{"formula": "a regular Si atom (as a self-trapping site) near the interface of HfO2/nitrided SiO2 on Si(001)", "case": "2.9 Å into the amorphous SiO2 from interface 3, the second interface of SiO2 with HfO2, at a site bonded to 4 O, Fermi level at the VBM of Si", "xc": "DFT-HSE06", "remark": "one site in one model; not checked against measurements", "formation energy relative to the as-built neutral site at charge 0 [eV]": 0.00}